Simulation summary

formula	symmetry	system	functional	bulk modulus [GPa]	observed
GaAlPSb	Pmm2	-	LDA	68	-
tetragonal ZrWN	P4/nmm, no. 129	-	PET-OMAD-S (machine-learned potential)	173	-
tetragonal Pd2Fe3	I4/mmm, no. 139	-	EAM (force field)	173	-
triclinic ordered ZnTe0.5S0.25Se0.25	P1, no. 1	-	PET-OMat-S (machine-learned potential)	51	-
tetragonal ZrCuAl2	P4/nmm, no. 129	-	PBEsol	109	-
tetragonal MgSnSe2	P4/mmm, no. 123	-	PBE	53	-
Ag	Fm-3m	-	PBE	91	bulk modulus 103 GPa (fcc, polycrystal)
wurtzite AlAs	-	in the unit cell of GaAs	PBE	65	unstrained AlAs (F-43m): bulk modulus 77.2 GPa
rock-salt CdTe	-	-	PBEsol	57	bulk modulus 68.7 GPa (6-coordinate, high-pressure phase)
trigonal B3PAsSb	P3m1, no. 156	-	PET-MAD-S 1.6 (machine-learned potential)	135	-
monoclinic ordered Ga0.5In0.5CuO2	P2/m, no. 10	-	MACE-MPA-0 (machine-learned potential)	129	-
perovskite-type LaRh3B	-	at p = 4 GPa	r2SCAN	195	-
tetragonal TlGaF4	I-4m2, no. 119	-	LDA	36	-
Nb	-	-	PBE	170	bulk modulus 171 GPa (bcc)
cubic perovskite PbSnO3	-	-	PBE	146	-
monoclinic In2HfWO7	Cm, no. 8	-	PET-OMat-S (machine-learned potential)	104	-
rhombohedral Ta4Nb3C7	R-3m, no. 166	-	PET-OMat-S (machine-learned potential)	302	-
Ag3Ni	Pm-3m	-	PBEsol	137	-
CdSnSb2	I-42d	-	LDA	46	-
cubic Ba3NP	Pm-3m, no. 221	in the unit cell of Sr3NP	MACE-MPA-0 (machine-learned potential)	78	-
ZnCd3S4	P-43m	-	MACE-MPA-0 (machine-learned potential)	54	-
orthorhombic ordered Sn0.375Si0.625	Pmm2, no. 25	-	GFN1-xTB (tight binding)	75	-
orthorhombic In2AlP2Sb	Imm2, no. 44	-	PET-MAD-S 1.6 (machine-learned potential)	60	-
TiSiO4	Cmmm	-	PBE	236	-